Relaxed structures from a DFT study of SiH3 adsorbed on Mo(321) precovered with 10.8 F per nm²

They can include metastable forms and reference structures, such as a clean host or a free molecule. Learned potentials proposed many of the starting structures, and made any amorphous part.

A slab (F12H3Mo66Si), relaxed in rev-vdW-DF2 with the first 30 atoms held:
82
Lattice="9.9571 0 0 -1.9914 11.1768 0 0 0 22.5" pbc="T T F"
Mo 0 0 6
Mo 7.966 1.863 6
Mo 5.974 3.726 6
Mo 3.983 5.588 6
Mo 1.991 7.451 6
Mo 0 9.314 6
Mo 2.987 0.532 6.841
Mo 0.996 2.395 6.841
Mo 8.961 4.258 6.841
Mo 6.97 6.121 6.841
Mo 4.978 7.983 6.841
Mo 2.987 9.846 6.841
Mo 5.974 1.065 7.683
Mo 3.983 2.927 7.683
Mo 1.991 4.79 7.683
Mo 0 6.653 7.683
Mo 7.966 8.516 7.683
Mo 5.974 10.379 7.683
Mo 8.961 1.597 8.525
Mo 6.97 3.46 8.525
Mo 4.978 5.322 8.525
Mo 2.987 7.185 8.525
Mo 0.996 9.048 8.525
Mo -0.996 10.911 8.525
Mo 3.983 0.266 9.366
Mo 1.991 2.129 9.366
Mo 0 3.992 9.366
Mo 7.966 5.854 9.366
Mo 5.974 7.717 9.366
Mo 3.983 9.58 9.366
Mo 6.985 0.805 10.189
Mo 4.993 2.665 10.211
Mo 3.005 4.525 10.213
Mo 1.015 6.396 10.226
Mo -0.972 8.256 10.219
Mo 6.99 10.13 10.217
Mo 0.03 1.324 11.031
Mo 7.998 3.171 11.062
Mo 6.026 5.049 11.089
Mo 4.029 6.896 11.096
Mo 2.034 8.763 11.107
Mo 0.044 10.618 11.054
Mo 4.985 0.003 11.889
Mo 3.019 1.854 11.856
Mo 0.997 3.723 11.873
Mo -0.967 5.578 11.888
Mo 6.995 7.477 11.859
Mo 5.011 9.314 11.861
Mo 5.958 2.289 12.722
Mo 3.952 4.134 12.745
Mo 1.951 6.008 12.745
Mo 8 9.77 12.738
Mo 7.992 0.449 12.756
Mo -0.009 7.894 12.786
Mo 1.013 1.092 13.452
Mo 6.962 4.905 13.52
Mo 4.971 6.713 13.495
Mo 3.055 8.589 13.512
Mo 9.008 2.943 13.595
Mo 1.034 10.44 13.581
Mo 2.046 3.44 14.349
Mo 4.066 10.908 14.331
Mo 3.91 1.518 14.359
Mo -0.068 5.25 14.373
Mo 7.915 7.088 14.382
Mo 6.015 9.071 14.398
F 6.945 3.094 14.553
F 5.053 4.953 14.65
F 3.109 6.832 14.649
F 1.084 8.605 14.623
Si 9.088 0.382 15.072
H 0.733 0.726 15.27
F 9.247 3.543 15.576
H 7.193 10.059 15.572
F 1.135 11.062 15.562
F 5.456 1.063 15.748
F 1.503 4.841 15.732
F 3.19 2.727 15.888
F -0.817 6.441 15.899
F 6.844 7.838 15.946
F 4.776 9.82 15.959
H 8.593 0.967 16.356

A slab (F12H3Mo66Si), relaxed in rev-vdW-DF2 with the first 30 atoms held:
82
Lattice="9.9571 0 0 -1.9914 11.1768 0 0 0 22.5" pbc="T T F"
Mo 0 0 6
Mo 7.966 1.863 6
Mo 5.974 3.726 6
Mo 3.983 5.588 6
Mo 1.991 7.451 6
Mo 0 9.314 6
Mo 2.987 0.532 6.841
Mo 0.996 2.395 6.841
Mo 8.961 4.258 6.841
Mo 6.97 6.121 6.841
Mo 4.978 7.983 6.841
Mo 2.987 9.846 6.841
Mo 5.974 1.065 7.683
Mo 3.983 2.927 7.683
Mo 1.991 4.79 7.683
Mo 0 6.653 7.683
Mo 7.966 8.516 7.683
Mo 5.974 10.379 7.683
Mo 8.961 1.597 8.525
Mo 6.97 3.46 8.525
Mo 4.978 5.322 8.525
Mo 2.987 7.185 8.525
Mo 0.996 9.048 8.525
Mo -0.996 10.911 8.525
Mo 3.983 0.266 9.366
Mo 1.991 2.129 9.366
Mo 0 3.992 9.366
Mo 7.966 5.854 9.366
Mo 5.974 7.717 9.366
Mo 3.983 9.58 9.366
Mo 6.984 0.814 10.196
Mo 5.003 2.677 10.203
Mo 3.005 4.531 10.205
Mo 1.011 6.398 10.198
Mo -0.979 8.258 10.226
Mo 6.986 10.127 10.231
Mo 0.041 1.304 11.073
Mo 7.982 3.181 11.056
Mo 6.011 5.033 11.093
Mo 4.038 6.91 11.092
Mo 2.035 8.762 11.095
Mo 0.056 10.615 11.088
Mo 1.019 3.744 11.819
Mo 5.01 9.34 11.846
Mo 5.029 0.021 11.853
Mo 3.002 1.867 11.855
Mo 8.954 5.597 11.877
Mo 6.996 7.435 11.901
Mo 3.935 4.137 12.714
Mo 1.942 6.007 12.723
Mo -0.032 7.866 12.735
Mo 7.969 0.49 12.815
Mo 6.006 2.302 12.791
Mo 7.955 9.733 12.769
Mo 9.06 3.032 13.447
Mo 1.05 1.161 13.47
Mo 4.973 6.791 13.526
Mo 2.995 8.621 13.518
Mo 1.037 10.477 13.531
Mo 6.995 4.777 13.708
Mo 1.995 3.403 14.347
Mo 3.983 1.52 14.355
Mo 0.07 5.322 14.355
Mo 7.898 7.106 14.382
Mo 5.943 8.953 14.388
Mo 3.982 10.844 14.378
F 4.826 4.993 14.555
F 3.023 6.841 14.627
F 1.095 8.697 14.638
F -0.865 10.533 14.618
F 6.276 3.058 14.763
Si 8.475 1.218 15.25
H 8.798 2.832 15.301
F 7.159 5.496 15.632
F -0.506 6.68 15.763
F 5.024 0.66 15.928
F 3.159 2.653 15.879
F 1.248 4.577 15.879
F 7.188 8.348 15.899
H 9.628 0.625 16.011
F 4.952 9.844 15.963
H 7.369 1.286 16.255

A slab (F12H3Mo66Si), relaxed in rev-vdW-DF2 with the first 30 atoms held:
82
Lattice="9.9571 0 0 -1.9914 11.1768 0 0 0 22.5" pbc="T T F"
Mo 0 0 6
Mo 7.966 1.863 6
Mo 5.974 3.726 6
Mo 3.983 5.588 6
Mo 1.991 7.451 6
Mo 0 9.314 6
Mo 2.987 0.532 6.841
Mo 0.996 2.395 6.841
Mo 8.961 4.258 6.841
Mo 6.97 6.121 6.841
Mo 4.978 7.983 6.841
Mo 2.987 9.846 6.841
Mo 5.974 1.065 7.683
Mo 3.983 2.927 7.683
Mo 1.991 4.79 7.683
Mo 0 6.653 7.683
Mo 7.966 8.516 7.683
Mo 5.974 10.379 7.683
Mo 8.961 1.597 8.525
Mo 6.97 3.46 8.525
Mo 4.978 5.322 8.525
Mo 2.987 7.185 8.525
Mo 0.996 9.048 8.525
Mo -0.996 10.911 8.525
Mo 3.983 0.266 9.366
Mo 1.991 2.129 9.366
Mo 0 3.992 9.366
Mo 7.966 5.854 9.366
Mo 5.974 7.717 9.366
Mo 3.983 9.58 9.366
Mo 6.991 0.796 10.166
Mo 5.002 2.672 10.231
Mo 3.006 4.531 10.223
Mo 1.016 6.398 10.222
Mo -0.977 8.267 10.206
Mo 6.988 10.13 10.218
Mo 0.03 1.327 11.015
Mo 7.985 3.192 11.098
Mo 6.012 5.064 11.11
Mo 4.027 6.903 11.081
Mo 2.046 8.756 11.094
Mo 0.047 10.624 11.06
Mo 4.98 0.013 11.897
Mo 2.999 1.868 11.873
Mo 0.991 3.733 11.866
Mo -0.977 5.614 11.862
Mo 6.992 7.473 11.867
Mo 5.008 9.314 11.876
Mo 5.983 2.292 12.656
Mo 3.9 4.158 12.732
Mo 7.984 9.795 12.726
Mo 7.951 0.503 12.766
Mo 1.971 6.002 12.771
Mo -0.001 7.926 12.757
Mo 0.981 1.123 13.445
Mo 8.971 2.987 13.486
Mo 4.999 6.713 13.546
Mo 3.061 8.584 13.515
Mo 1.034 10.421 13.52
Mo 7.038 4.948 13.641
Mo 0.047 5.318 14.341
Mo 4.013 10.918 14.342
F 5.198 3.175 14.444
Mo 1.943 3.435 14.404
Mo 7.975 7.165 14.351
Mo 6.045 9.106 14.402
Mo 3.882 1.51 14.479
F 1.086 8.628 14.629
F 3.137 6.863 14.71
Si 9.025 0.476 15.063
F 7.787 3.638 15.132
F 5.615 5.524 15.135
H 0.67 0.761 15.263
F 2.925 0.001 15.485
H 7.092 10.174 15.617
F -0.71 6.517 15.845
F 5.357 0.942 15.864
F 1.118 4.535 15.925
F 6.98 7.962 15.938
F 4.731 9.78 15.937
F 3.047 2.702 15.969
H 8.545 1.12 16.329

A slab (F12H3Mo66Si), relaxed in rev-vdW-DF2 with the first 30 atoms held:
82
Lattice="9.9571 0 0 -1.9914 11.1768 0 0 0 22.5" pbc="T T F"
Mo 0 0 6
Mo 7.966 1.863 6
Mo 5.974 3.726 6
Mo 3.983 5.588 6
Mo 1.991 7.451 6
Mo 0 9.314 6
Mo 2.987 0.532 6.841
Mo 0.996 2.395 6.841
Mo 8.961 4.258 6.841
Mo 6.97 6.121 6.841
Mo 4.978 7.983 6.841
Mo 2.987 9.846 6.841
Mo 5.974 1.065 7.683
Mo 3.983 2.927 7.683
Mo 1.991 4.79 7.683
Mo 0 6.653 7.683
Mo 7.966 8.516 7.683
Mo 5.974 10.379 7.683
Mo 8.961 1.597 8.525
Mo 6.97 3.46 8.525
Mo 4.978 5.322 8.525
Mo 2.987 7.185 8.525
Mo 0.996 9.048 8.525
Mo -0.996 10.911 8.525
Mo 3.983 0.266 9.366
Mo 1.991 2.129 9.366
Mo 0 3.992 9.366
Mo 7.966 5.854 9.366
Mo 5.974 7.717 9.366
Mo 3.983 9.58 9.366
Mo 6.986 0.809 10.188
Mo 4.991 2.67 10.204
Mo 2.993 4.529 10.199
Mo 1.013 6.395 10.224
Mo -0.974 8.251 10.228
Mo 6.994 10.121 10.225
Mo 0.026 1.325 11.034
Mo 7.991 3.187 11.077
Mo 6.013 5.042 11.062
Mo 4.035 6.896 11.097
Mo 2.045 8.748 11.097
Mo 0.048 10.621 11.065
Mo 3.011 1.878 11.818
Mo 5.004 0.005 11.857
Mo 0.988 3.716 11.873
Mo -0.985 5.582 11.91
Mo 6.999 7.45 11.905
Mo 5.015 9.322 11.869
Mo 5.969 2.273 12.728
Mo 3.937 4.134 12.726
Mo 1.954 6.011 12.743
Mo 8.005 9.775 12.743
Mo 7.996 0.462 12.765
Mo -0.016 7.91 12.776
Mo 1.047 1.08 13.479
Mo 4.957 6.707 13.486
Mo 3.051 8.604 13.513
Mo 1.043 10.489 13.471
Mo 9.04 2.951 13.617
Mo 6.99 4.867 13.642
Mo 2.049 3.441 14.34
Mo 3.975 1.515 14.353
Mo 0.012 5.289 14.357
Mo 7.859 7.104 14.412
Mo 6.034 9.095 14.407
Mo 4.005 10.879 14.357
F 6.906 2.999 14.583
F 4.938 4.884 14.564
F 3.087 6.845 14.647
F 1.099 8.75 14.643
Si 9.094 0.424 15.078
H 0.787 0.651 15.275
F 9.272 3.542 15.577
F 7.214 5.435 15.598
H 7.177 10.113 15.575
F 1.547 4.838 15.737
F -0.53 6.691 15.762
F 5.201 0.855 15.879
F 3.196 2.67 15.876
F 6.921 8.004 15.984
F 4.786 9.843 15.964
H 8.641 1.019 16.375

A slab (F12H3Mo66Si), relaxed in rev-vdW-DF2 with the first 30 atoms held:
82
Lattice="9.9571 0 0 -1.9914 11.1768 0 0 0 22.5" pbc="T T F"
Mo 0 0 6
Mo 7.966 1.863 6
Mo 5.974 3.726 6
Mo 3.983 5.588 6
Mo 1.991 7.451 6
Mo 0 9.314 6
Mo 2.987 0.532 6.841
Mo 0.996 2.395 6.841
Mo 8.961 4.258 6.841
Mo 6.97 6.121 6.841
Mo 4.978 7.983 6.841
Mo 2.987 9.846 6.841
Mo 5.974 1.065 7.683
Mo 3.983 2.927 7.683
Mo 1.991 4.79 7.683
Mo 0 6.653 7.683
Mo 7.966 8.516 7.683
Mo 5.974 10.379 7.683
Mo 8.961 1.597 8.525
Mo 6.97 3.46 8.525
Mo 4.978 5.322 8.525
Mo 2.987 7.185 8.525
Mo 0.996 9.048 8.525
Mo -0.996 10.911 8.525
Mo 3.983 0.266 9.366
Mo 1.991 2.129 9.366
Mo 0 3.992 9.366
Mo 7.966 5.854 9.366
Mo 5.974 7.717 9.366
Mo 3.983 9.58 9.366
Mo 6.985 0.804 10.21
Mo 4.999 2.677 10.205
Mo 3.008 4.534 10.2
Mo 1.013 6.399 10.196
Mo -0.981 8.256 10.212
Mo 6.981 10.129 10.234
Mo 7.995 3.163 11.045
Mo 0.047 1.299 11.066
Mo 6.01 5.048 11.096
Mo 4.025 6.899 11.083
Mo 2.043 8.77 11.092
Mo 0.053 10.611 11.092
Mo 1.031 3.751 11.823
Mo 5.025 0.039 11.855
Mo 3.005 1.862 11.855
Mo -0.991 5.59 11.852
Mo 6.971 7.473 11.877
Mo 5.01 9.291 11.909
Mo 3.968 4.156 12.743
Mo 1.928 6.016 12.72
Mo -0.045 7.862 12.731
Mo 7.968 0.48 12.827
Mo 5.987 2.333 12.791
Mo 7.937 9.762 12.752
Mo 9.093 3.002 13.44
Mo 1.039 1.182 13.479
Mo 7.024 4.879 13.484
Mo 2.98 8.649 13.511
Mo 1.049 10.463 13.533
Mo 5.037 6.632 13.68
Mo 1.999 3.409 14.346
Mo 8.027 7.16 14.348
Mo 3.985 1.508 14.365
Mo 0.035 5.29 14.378
Mo 5.885 8.945 14.404
Mo 3.994 10.863 14.395
F 2.908 6.84 14.538
F -0.859 10.557 14.6
F 6.391 3.292 14.71
F 4.425 4.888 14.699
F 1.032 8.684 14.65
Si 8.458 1.234 15.262
H 8.863 2.837 15.295
F 5.228 7.308 15.622
F 7.477 8.553 15.749
F 5.042 0.699 15.939
F 3.125 2.598 15.886
F 1.203 4.535 15.894
F -0.739 6.455 15.891
H 9.579 0.612 16.042
F 5.015 9.976 15.982
H 7.345 1.399 16.246

A slab (F12Mo66), relaxed in rev-vdW-DF2 with the first 30 atoms held:
78
Lattice="9.9571 0 0 -1.9914 11.1768 0 0 0 22.5" pbc="T T F"
Mo 0 0 6
Mo 7.966 1.863 6
Mo 5.974 3.726 6
Mo 3.983 5.588 6
Mo 1.991 7.451 6
Mo 0 9.314 6
Mo 2.987 0.532 6.841
Mo 0.996 2.395 6.841
Mo 8.961 4.258 6.841
Mo 6.97 6.121 6.841
Mo 4.978 7.983 6.841
Mo 2.987 9.846 6.841
Mo 5.974 1.065 7.683
Mo 3.983 2.927 7.683
Mo 1.991 4.79 7.683
Mo 0 6.653 7.683
Mo 7.966 8.516 7.683
Mo 5.974 10.379 7.683
Mo 8.961 1.597 8.525
Mo 6.97 3.46 8.525
Mo 4.978 5.322 8.525
Mo 2.987 7.185 8.525
Mo 0.996 9.048 8.525
Mo -0.996 10.911 8.525
Mo 3.983 0.266 9.366
Mo 1.991 2.129 9.366
Mo 0 3.992 9.366
Mo 7.966 5.854 9.366
Mo 5.974 7.717 9.366
Mo 3.983 9.58 9.366
Mo 6.988 0.818 10.204
Mo 5.003 2.681 10.21
Mo 3.003 4.535 10.208
Mo 1.02 6.4 10.211
Mo -0.972 8.259 10.219
Mo 6.993 10.114 10.216
Mo 0.041 1.3 11.058
Mo 7.998 3.188 11.083
Mo 6.015 5.031 11.087
Mo 4.037 6.899 11.106
Mo 2.044 8.755 11.102
Mo 0.048 10.613 11.088
Mo 4.994 0.016 11.844
Mo 1.006 3.741 11.832
Mo 5.001 9.331 11.842
Mo 2.986 1.873 11.852
Mo -0.997 5.595 11.886
Mo 6.999 7.452 11.892
Mo 7.955 0.435 12.719
Mo 3.937 4.124 12.727
Mo -0.025 7.877 12.735
Mo 5.97 2.266 12.751
Mo 1.952 5.992 12.75
Mo 7.947 9.757 12.758
Mo 0.973 1.197 13.474
Mo 8.986 2.904 13.462
Mo 4.998 6.75 13.521
Mo 3.019 8.634 13.535
Mo 1.048 10.488 13.524
Mo 7.057 4.881 13.673
Mo 0.048 5.301 14.346
Mo 3.989 1.526 14.358
Mo 1.951 3.378 14.373
Mo 7.922 7.138 14.385
Mo 5.968 8.998 14.377
Mo 4.011 10.867 14.366
F 4.947 4.906 14.556
F 3.071 6.845 14.649
F 1.094 8.702 14.629
F 7.106 3.017 14.668
F -0.899 10.632 14.657
F 7.205 5.533 15.641
F -0.455 6.706 15.738
F 5.186 0.817 15.897
F 3.164 2.658 15.884
F 1.175 4.524 15.902
F 7.196 8.372 15.894
F 5.161 10.122 15.914
